Sn2Ge2Se3Te [Pm], +3% uniaxial strain along [010] by r²SCAN+rVV10 => lowest ω_opt(Γ) (< 0 if imaginary) 28.67 cm-1
ZnCdMg₄O₆ [P3̄m1, No. 164], uniaxial strain ε = -1.6% along [0001] by r2SCAN meta-GGA => total energy per atom referenced to zero strain 2.485 meV atom⁻¹, uniaxial stress (tension positive) -4.754 GPa
AuBa₂ [R3̄m, No. 166], lattice fixed to that of Ba₂Pt by r2SCAN meta-GGA => basal-plane resistivity due to electron-phonon scattering at 300 K 78.37 uOhm cm, phonon-limited resistivity along the c axis at 300 K 46.31 uOhm cm, λ 0.488, electronic mean free path at T = 300 K 3.817 nm
ordered Si₀.₅Ge₂.₅N₄ [Cc, No. 9] by r2SCAN meta-GGA => static k value 8.8